CdAu2SnS4 [P-42c] by DFT-r2SCAN → K_0 26 GPa
BaZr2CoNiBiSb2 [P3m1] by DFT-r2SCAN → ΔH_f -0.81 eV per atom
CdZnGe2As4 [I-4] by DFT-HSE06 → calculated minimum vertical gap between the valence and conduction bands 0.71 eV
Mo2Tc [I4/mmm] by DFT-r2SCAN → ΔH_f 0.05 eV per atom
Cs2HgSnTe4 [I-42m] by DFT-r2SCAN → net magnetization 0.00 μB per atom
MgSc2AlZr2N6 [C2/m] by DFT-r2SCAN → shear modulus G 158 GPa, modulus of elasticity 382 GPa
PbSn5O12 [Cmmm], wavelength: 355, thickness: 2000, diameter: 50, bias: 3, gap: HSE06, bands: semilocal by HSE06, with r2SCAN's spin-orbit correction → calculated bandgap of the photodiode absorber 2.25 eV
CuPd3O4 [Pmna], temperature: 300 by r2SCAN+U → four-phonon contribution to the total scattering rate of heat-carrying phonons at room temperature (BTE, r2SCAN+U) 8.7 %, Λ_50 (r2SCAN+U phonon BTE, 300 K) 173.1 nm, r2SCAN+U isotope effect P = κ_pure/κ_nat − 1 on the lattice thermal conductivity at room temperature 9.1 %
TiNb5GeSb [Pmm2] by DFT-r2SCAN → ΔH_f -0.34 eV per atom
Al(SeO4)F [C2/c] by DFT-HSE06 → average volume per atom 12.1 Å3/atom
MgTe (magnesium telluride) [R-3m], temperature: 900, bands: hse06, carriers: electrons, doping: 19 by AMSET without the carriers' screening of phonons (r2SCAN's bands fitted to HSE06's, with spin-orbit coupling) → AMSET-predicted Seebeck coefficient α at 900 K for 10¹⁹ cm⁻³ electron doping -444 μV/K, n-type PF_max at 900 K calculated with AMSET 14.0 μW/(cm K²), AMSET power factor at 900 K and optimal electron doping along the most favourable axis 20.0 μW/(cm K²), thermoelectric power factor (PF) anisotropy ratio, best/worst axis, with electron doping optimised for the best axis (AMSET, T = 900 K) 8.7, maximum n-type thermoelectric figure of merit at 900 K for an assumed κ_L 0.81
Sc2Tc3Ni [R-3m], spin-orbit: if heavy by isotropic Eliashberg theory in r2SCAN → isotropic Migdal–Eliashberg critical temperature 2.1 K